Calculated properties

Crystal	Symmetry	Functional	Result	expt.
Fe3NiP4	Pm	r2SCAN meta-GGA	calculated density 6.29 g/cm^3; energy above the lowest-energy combination of other phases 32 meV per atom; crystal binding energy relative to isolated atoms 4.45 eV per atom; total density of states (TDOS) at E_F 0.26 per eV per atom	-
Ca2Zr7O16	R-3	r2SCAN meta-GGA	calculated density 5.22 g/cm^3; energy above the lowest-energy combination of other phases -4 meV per atom; crystal binding energy relative to isolated atoms 7.26 eV per atom	-
VTe2	P-3m1	r²SCAN+rVV10	calculated density 6.57 g/cm^3; energy above the lowest-energy combination of other phases 105 meV per atom; crystal binding energy relative to isolated atoms 3.73 eV per atom; total density of states (TDOS) at E_F 0.57 per eV per atom	-
C15 ZrFe2	Fd-3m	r2SCAN meta-GGA	calculated density 7.53 g/cm^3; energy above the lowest-energy combination of other phases -80 meV per atom; crystal binding energy relative to isolated atoms 5.21 eV per atom; total density of states (TDOS) at E_F 0.60 per eV per atom	density = 7614 kg/m³ (C15 Laves, polycrystal, X-ray density)
AgCdGaTe3	Cm	r²SCAN+rVV10	calculated density 5.88 g/cm^3; energy above the lowest-energy combination of other phases 22 meV per atom; crystal binding energy relative to isolated atoms 2.86 eV per atom	-
CaGa2O4	P21	r²SCAN+rVV10	calculated density 4.40 g/cm^3; energy above the lowest-energy combination of other phases 39 meV per atom; crystal binding energy relative to isolated atoms 5.30 eV per atom	-
K2PdS2	Immm	r²SCAN+rVV10	calculated density 3.49 g/cm^3; energy above the lowest-energy combination of other phases -82 meV per atom; crystal binding energy relative to isolated atoms 3.57 eV per atom	-
CeRu3B2	P6/mmm	r2SCAN meta-GGA	calculated density 9.79 g/cm^3; energy above the lowest-energy combination of other phases -23 meV per atom; crystal binding energy relative to isolated atoms 6.41 eV per atom; total density of states (TDOS) at E_F 0.65 per eV per atom	-
Rb3Au7	Cmmm	r2SCAN meta-GGA	calculated density 9.86 g/cm^3; energy above the lowest-energy combination of other phases -24 meV per atom; crystal binding energy relative to isolated atoms 2.93 eV per atom; total density of states (TDOS) at E_F 0.21 per eV per atom	-
zinc-blende InSb	F-43m	r²SCAN+rVV10	calculated density 5.67 g/cm^3; energy above the lowest-energy combination of other phases -183 meV per atom; crystal binding energy relative to isolated atoms 2.92 eV per atom	density = 5.782 g/cm³ (sphalerite, X-ray density), cohesive energy = 542 kJ/mol, or 2.81 eV per atom (heats of formation)
BaU2O7	I4_1/amd	r2SCAN meta-GGA	calculated density 7.84 g/cm^3; energy above the lowest-energy combination of other phases -13 meV per atom; crystal binding energy relative to isolated atoms 6.66 eV per atom	-
Ca7SnN6	Ibam	r2SCAN meta-GGA	calculated density 3.40 g/cm^3; energy above the lowest-energy combination of other phases 33 meV per atom; crystal binding energy relative to isolated atoms 4.21 eV per atom	-